Simulation summary

- Fr2NaEuI6 (space group Fm-3m): r2SCAN+rVV10 shortest Na–I bond length 3.05 Å, shortest Eu–I bond length 3.07 Å, shortest Fr–I bond length 4.33 Å